| crystal | method | remark | ΔE_max of the proposed path vs. adsorbed reactant [eV] |
|---|---|---|---|
| *AlHF → *AlF + *H over Ir(111) | optB88-vdW//rev-vdW-DF2 | the same calculation in rev-vdW-DF2 missed its lab check; a bond is so stretched that an adsorbate may be little more than its pieces; no saddle was found on the path | 0.20 |